We ran transition-state theory on rev-vdW-DF2//r2SCAN+rVV10 on the reaction MoCl5 → MoCl4* + Cl* at a full inhibitor layer of benzenethiol (bound by PhSH → C6H5* + S* + ½ H2; 2.0 per nm²), less one molecule per cell, on bare Mo(110) (1.54 nm² cell, gas at 10 Pa) (remark: not checked against measurements; from a constrained structure, not a true saddle; other bonds change too; the product can fall back, so it assumes a further step that takes 1 s; with estimated vibrations) and found that its log10 of the net rate per site in s⁻¹, ignoring competing reactions (250 °C) is 3.7, its log10 of the net rate per site in s⁻¹, ignoring competing reactions (400 °C) is 3.0 and its log10 of the net rate per site in s⁻¹, ignoring competing reactions (550 °C) is 2.4.

We ran transition-state theory on HSE06-D3(BJ)//r2SCAN+rVV10 on the reaction O-[C4H12NSi]* + RuCp2 → O-Ru(C5H5)* + [C4H12NSi]C5H5 (RuCp2 = bis(cyclopentadienyl)ruthenium) at a full inhibitor layer of bis(dimethylamino)dimethylsilane (bound by SiMe2(NMe2)2 + H* → SiC4H12N* + C2H7N; 2.1 per nm²), less one molecule per cell, on amorphous SiO2 with 4.1 OH per nm² (1.45 nm² cell, gas at 10 Pa) (remark: not checked against measurements; a higher saddle may lie on the way; from a constrained structure, not a true saddle; one patch of a glass that a learned potential made; the reference layer relaxed to a lower form; the slab has a lower form; with estimated vibrations) and found that its log10 of the net rate per site in s⁻¹, ignoring competing reactions (150 °C) is -39.6, its log10 of the net rate per site in s⁻¹, ignoring competing reactions (250 °C) is -32.2 and its log10 of the net rate per site in s⁻¹, ignoring competing reactions (350 °C) is -27.1.

When the reaction C6H4N3* + H2O → benzotriazole + OH* at a full inhibitor layer of benzotriazole (bound by benzotriazole + NH2* → C6H4N3* + NH3; 3.4 per nm²) on amorphous Si3N4 with 4.3 NH2 and 4.3 NH per nm² (1.16 nm² cell, gas at 10 Pa) is calculated with transition-state theory on rev-vdW-DF2//r2SCAN+rVV10 (remark: r2SCAN+rVV10 missed its lab check on layers' densities and losses; its edge-sharing tetrahedra may be unusually reactive; one patch of a glass that a learned potential made; the loss may only thin the layer; the saddle covers only part of the step; the slab has a lower form; the top comes before the co-reactant splits), the log10 of the net rate per site in s⁻¹, ignoring competing reactions (150 °C) is -14.4, the log10 of the net rate per site in s⁻¹, ignoring competing reactions (250 °C) is -11.7, the log10 of the net rate per site in s⁻¹, ignoring competing reactions (350 °C) is -9.8 and the log10 of the net rate per site in s⁻¹, ignoring competing reactions (450 °C) is -8.4.

When the reaction SnCl4 → SnCl3* + Cl* on amorphous HfO₂ with 6.7 OH/nm² (1.19 nm² cell, gas at 10 Pa) is calculated with transition-state theory on rev-vdW-DF2//r2SCAN+rVV10 (remark: this method missed its lab check on sticking probabilities; one patch of a glass that a learned potential made; the product can fall back, so it assumes a further step that takes 1 s), the log10 of the net rate per site in s⁻¹, ignoring competing reactions (150 °C) is -4.8, the log10 of the net rate per site in s⁻¹, ignoring competing reactions (250 °C) is -3.9, the log10 of the net rate per site in s⁻¹, ignoring competing reactions (350 °C) is -4.0 and the log10 of the net rate per site in s⁻¹, ignoring competing reactions (450 °C) is -5.3.

When the reaction Ta(NMe2)5 → C10H29N5Ta* + H* (by C-H scission; Ta(NMe2)5 = pentakis(dimethylamido)tantalum) at a full inhibitor layer of acetylacetone (enol) (bound by Hacac → C5H7O2* + ½ H2; 2.5 per nm²), less one molecule per cell, on clean Ru(0001) (1.57 nm² cell, gas at 10 Pa) is calculated with transition-state theory on optB88-vdW//r2SCAN+rVV10 (remark: not checked against measurements; a product has no bond to the surface, and might desorb; assumes that the H is carried off; with estimated vibrations), the log10 of the net rate per site in s⁻¹, ignoring competing reactions (150 °C) is -1.1, the log10 of the net rate per site in s⁻¹, ignoring competing reactions (250 °C) is -2.1 and the log10 of the net rate per site in s⁻¹, ignoring competing reactions (350 °C) is -2.7.

When the reaction MoCp2H2 → MoH(C5H5)2* + H* (MoCp2H2 = bis(cyclopentadienyl)dihydridomolybdenum) on Cu₂O(100) with 5.6 bridging OH/nm² (model of native copper oxide) (1.43 nm² cell, gas at 10 Pa) is calculated with transition-state theory on r2SCAN+rVV10 (remark: this method missed its lab check on sticking probabilities; a lower path may exist; the product can fall back, so it assumes a further step that takes 1 s), the log10 of the net rate per site in s⁻¹, ignoring competing reactions (150 °C) is -8.0, the log10 of the net rate per site in s⁻¹, ignoring competing reactions (250 °C) is -6.7, the log10 of the net rate per site in s⁻¹, ignoring competing reactions (350 °C) is -7.1 and the log10 of the net rate per site in s⁻¹, ignoring competing reactions (450 °C) is -8.0.

We ran transition-state theory on r2SCAN+rVV10 on the reaction O-[C3H9Si]* + Mo(NtBu)2(NMe2)2 → O-Mo(NtBu)2(NMe2)* + [C3H9Si]NMe2 (Mo(NtBu)2(NMe2)2 = bis(tert-butylimido)bis(dimethylamido)molybdenum) at a full inhibitor layer of (dimethylamino)trimethylsilane (bound by SiMe3(NMe2) + H* → SiC3H9* + C2H7N; 2.7 per nm²), less one molecule per cell, on amorphous Al₂O₃ with 7.2 OH/nm² (1.11 nm² cell, gas at 10 Pa) (remark: not checked against measurements; crowded by its periodic images; one patch of a glass that a learned potential made; the slab has a lower form; with estimated vibrations) and found that its log10 of the net rate per site in s⁻¹, ignoring competing reactions (150 °C) is -13.2, its log10 of the net rate per site in s⁻¹, ignoring competing reactions (250 °C) is -11.8 and its log10 of the net rate per site in s⁻¹, ignoring competing reactions (350 °C) is -10.8.

When the reaction O-H* + Ru(dmbd)(CO)3 → O-Ru(CO)3(dmbd·H)* (Ru(dmbd)(CO)3 = tricarbonyl(2,3-dimethylbutadiene)ruthenium) on wurtzite CoO(0001) with 5.7 bridging OH per nm² (a model of cobalt's native oxide) (1.40 nm² cell, gas at 10 Pa) is calculated with transition-state theory on r2SCAN+rVV10 (remark: this method missed its lab check on sticking probabilities; a lower path may exist; the product can fall back, so it assumes a further step that takes 1 s; with estimated vibrations), the log10 of the net rate per site in s⁻¹, ignoring competing reactions (150 °C) is -12.7, the log10 of the net rate per site in s⁻¹, ignoring competing reactions (250 °C) is -10.7, the log10 of the net rate per site in s⁻¹, ignoring competing reactions (350 °C) is -9.5 and the log10 of the net rate per site in s⁻¹, ignoring competing reactions (450 °C) is -9.9.